How well do first-principles methods describe hexagonal InN?

Cohesive energy: calculated: RPA, on the r2SCAN structure 3.66 eV/atom; r2SCAN+rVV10 3.87 eV/atom; the RPA on formation and cohesion (on r2SCAN's orbitals) 3.66 eV/atom; AFQMC, on the r2SCAN structure 3.84 eV/atom; r2SCAN meta-GGA 3.69 eV/atom | lab: 3.99 eV per atom (wurtzite); 3.86 eV per atom (heats of formation); 3.98 eV per atom (wurtzite); 175 kcal/mol, or 3.79 eV per atom (wurtzite)
Electronic dielectric constant: calculated: HSE06+D3 6.94; HSE06 hybrid DFT 7.2; HSEsol 7.11 | lab: 8.4 (direction not distinguished)
Thermal expansion at 300 K: calculated: r2SCAN meta-GGA 3.9 10⁻⁶/K; DFT (PBEsol) 3.817 10⁻⁶/K; PET-OMAD-S (machine-learned potential) 5.154 10⁻⁶/K | lab: 3.8 10⁻⁶/K (wurtzite, 298 K); 3.83 10⁻⁶/K
Density: calculated: PBE+D3(BJ) 6.788 g/cm³; DFT-LDA 7.118 g/cm³; HSE06 hybrid DFT 6.92 g/cm³; r2SCAN+rVV10 6.92 g/cm³; HSEsol 7.08 g/cm³; r2SCANh 6.93 g/cm³; r2SCAN meta-GGA 6.86 g/cm³; DFT (PBEsol) 6.911 g/cm³; DFT (PBE) 6.647 g/cm³ | lab: 6.88 g/cm³ (wurtzite, 300 K)
Formation energy: calculated: PBE0 0.048 eV/atom; r2SCAN meta-GGA -0.1 eV/atom; B3LYP 0.106 eV/atom; MACE-MPA-0+D3(BJ) (machine-learned potential) -0.049 eV/atom; PBE+D3 -0.091 eV/atom; DFT-LDA -0.207 eV/atom; BLYP 0.189 eV/atom; PET-OMat (a learned potential that was trained on PBE), at its own relaxed structure and not DFT's 0.09 eV/atom; PET-OMAD-S (machine-learned potential) -0.015 eV/atom; DFT (PBE) 0.105 eV/atom; DFT (PBEsol) -0.026 eV/atom; HSE06 hybrid DFT 0.069 eV/atom; PET-OMat-S (machine-learned potential) 0.032 eV/atom; PET-MAD-S 1.6 (machine-learned potential) -0.127 eV/atom | lab: -17.6 kJ/mol, or -0.0912 eV/atom (formation enthalpy, wurtzite, 298 K); -4.8 kcal/mol, or -0.104 eV/atom (formation enthalpy, 298 K); -4.6 kcal/mol, or -0.0997 eV/atom (formation enthalpy, wurtzite, 298 K); -4.2 kcal/mol, or -0.0911 eV/atom (formation enthalpy, 298 K)